First-principles data

When a rearranged form of bare C54-TiSi2(001), after adsorbing 7.7 F per nm² (1.57 nm² cell) is calculated with r2SCAN+rVV10 (remark: a rebuilt layer, which a real surface needn't reach), the pre-modification mean Bader charge of surface Ti that becomes bonded to 1 added F is 1.25 e, the ⟨q_Bader⟩ after modification, surface Ti coordinated by 1 added F is 1.35 e, the mean bond length before surface modification of the Ti–Si and Ti–Ti backbonds that stay unbroken (surface Ti that binds 1 of the added F atoms) is 2.653 Å and the average length of intact back bonds to Si and Ti after modification, for surface Ti bonded to 1 added F is 2.694 Å. When hexagonal 4H-SiC(11-20), initially bare, with F adsorbed at 18.6 per nm² (1.07 nm^2 surface supercell) is calculated with r2SCAN+rVV10 (remark: a rebuilt layer, which a real surface needn't reach), the mean net Bader charge before modification, lifted surface Si atoms bonded to 3 added F atoms is 2.76 e, the ⟨q_Bader⟩ after modification, lifted surface Si bonded to 3 added F is 3.30 e, the average length of the intact Si–C back bonds before surface modification (lifted surface Si bonded to 3 added F) is 1.772 Å and the mean intact Si–C back-bond length after modification for a raised surface Si atom bound to 3 added F is 1.869 Å. When initially bare tetragonal SrTiO3(001), TiO2-ended, after replacing 0.8 O per nm² by S (1.21 nm^2 surface supercell) is calculated with r2SCAN+rVV10 (remark: a rebuilt layer, which a real surface needn't reach), the pre-modification mean Bader charge of surface Ti that becomes bonded to 1 added S is 2.29 e, the mean interatomic distance, prior to modification, along the Ti–O back bonds that stay intact, for surface Ti binding 1 added S is 1.924 Å and the mean Ti–O back-bond length after modification, intact back bonds of surface Ti bonded to 1 added S is 1.919 Å. When hydroxylated MgO(111), with 13.1 bridging OH per nm², after replacing 1.1 OH per nm² by Br (0.92 nm² cell) is calculated with r2SCAN+rVV10, the pre-modification mean Bader charge of surface Mg that becomes bonded to 1 added Br is 1.75 e, the ⟨q_Bader⟩ after modification, surface Mg coordinated by 1 added Br is 1.74 e, the mean interatomic distance, prior to modification, along the Mg–O back bonds that stay intact, for surface Mg binding 1 added Br is 2.068 Å and the mean Mg–O back-bond length after modification, intact back bonds of surface Mg bonded to 1 added Br is 2.036 Å. When initially clean HfN(100) after adsorption of 1.2 F atoms per nm² (0.81 nm^2 surface supercell) is calculated with r2SCAN+rVV10, the pre-modification mean Bader charge of surface Hf that becomes bonded to 1 added F is 2.04 e, the ⟨q_Bader⟩ after modification, surface Hf coordinated by 1 added F is 2.40 e, the mean interatomic distance, prior to modification, along the Hf–N back bonds that stay intact, for surface Hf binding 1 added F is 2.238 Å and the mean Hf–N back-bond length after modification, intact back bonds of surface Hf bonded to 1 added F is 2.288 Å. When formerly bare GaN(10-10) after exchanging 3.0 N per nm² for Br at 3 Br per N (0.99 nm^2 surface supercell) is calculated with r2SCAN+rVV10 (remark: a rebuilt layer, which a real surface needn't reach), the pre-modification mean Bader charge of surface Ga that becomes bonded to 1 added Br is 1.62 e, the ⟨q_Bader⟩ after modification, surface Ga coordinated by 1 added Br is 1.62 e, the mean interatomic distance, prior to modification, along the Ga–N back bonds that stay intact, for surface Ga binding 1 added Br is 1.909 Å and the mean Ga–N back-bond length after modification, intact back bonds of surface Ga bonded to 1 added Br is 1.902 Å.